DFT results

formula; symmetry; functional; result
CsCaYBr6; P-31c; r2SCAN+rVV10; "shortest Y–Br distance 2.80 Å; shortest Ca–Br distance 2.88 Å; shortest Cs–Br distance 3.56 Å"
In4AgPt; P4/mmm, no. 123; DFT-r2SCAN; "shear modulus of elasticity 26.4 GPa; E-modulus 71.1 GPa; Poisson ratio 0.35; crystal density 9.23 g/cm3; bulk modulus 77.1 GPa; universal anisotropy index A^U 0.12"
Ir2Sr3Ge4; C2/m, no. 12; DFT-r2SCAN; "occupation n_5d per Ir atom 8.2; iridium 5d band centre (filled states only, Fermi level at zero) -2.91 eV; occupation n_4s per Ge atom 1.6; germanium 4s band centre (filled states only, Fermi level at zero) -8.68 eV; occupation n_4p per Ge atom 3.2; germanium 4p band centre (filled states only, Fermi level at zero) -2.84 eV"
SrAg2GeS4; I222; DFT-r2SCAN; "single-crystal elastic constant C44 19.1 GPa; single-crystal elastic constant C55 19.9 GPa; single-crystal elastic constant C66 19.2 GPa"